First-principles data

DFT (PBE) run on PdF₂ in I4₁/amd, No. 141, on the lattice of PdO2 finished: computed E_gap = 0.0 eV
DFT (PBEsol) run on GaIn₅Se₆, two-dimensional crystal, -0.75% biaxial strain in its plane finished: computed E_gap = 1.7 eV
r2SCAN meta-GGA run on CsCl-type CsI in Pm3̄m, No. 221, at 4 GPa finished: computed E_gap = 4.3 eV [experimental value: CsI (Pm-3m) at ambient pressure: band gap = 6.4 eV]
GW (G0W0@PBE) run on B1 AgI finished: computed E_gap = 1.1 eV [experimental value: AgI (phase not stated): band gap = 2.8 eV (direct)]